{"formula": "ZnGaAlSe4", "sg": "I-4", "case": "electrons", "xc": "r2SCAN with spin–orbit coupling", "Seebeck coefficient at 300 K (doping 1e+18 per cm³) [μV/K]": -288, "Seebeck coefficient at 300 K (doping 1e+19 per cm³) [μV/K]": -117, "Seebeck coefficient at 300 K (doping 1e+20 per cm³) [μV/K]": -39}